DFT results

PET-OMAD-S (machine-learned potential) predicts that AlV4Mo5 (P4/mmm) has a frequency of the lowest Γ-point optical mode (negative values denote imaginary frequencies) of 48.98 1/cm.
SevenNet-0 (machine-learned potential) gives ordered YTa0.5Nb0.5O4 (P2) a frequency of the lowest Γ-point optical mode (negative values denote imaginary frequencies) of 110.5 1/cm.